| Compound | Space group | Case | Theory | Remark | Result |
|---|---|---|---|---|---|
| solid Zn(C14H28N3OS)2 (C14H28N3OS has SMILES CC(C)N(C(=O)N=C([S-])N(C(C)C)C(C)C)C(C)C) | - | molecular crystal, P21, Z = 2 (primitive cell) | rev-vdW-DF2 | this method missed its lab check on differences between like compounds; melting and decomposition are ignored; this method overstates metal-organics' vapor pressures, on average over tenfold; a very soft mode may overstate the entropy and pressure; this functional's sublimation energies depend on the pseudopotentials | decimal logarithm of the saturated vapour pressure in Pa at 200 °C 0.2 |
| Ta$_{4}$N$_{5}$ | I4/m, no. 87 | $\mathrm{Re_{Ta}}$ center, chemical potentials bounded by the elemental phases or spontaneous vacancy formation, competing compounds not considered | PBEsol on r²SCAN geometries | not checked against measurements | Re impurity formation energy in the Ta-rich limit, referenced to bulk Re 3.41 eV; Re impurity formation energy in the N-rich limit, referenced to bulk Re 0.57 eV |